Computed values

Q: What does PBEsol give for Rh randomly substituted for Cu in Cu [#225] (defect-to-lattice-site ratio 12.0:100)?
A: The shortest distance from Rh to the nearest Rh is 2.54 Å, the shortest distance from Rh to the nearest Cu is 2.51 Å and the shortest distance from Cu to the nearest Cu is 2.47 Å.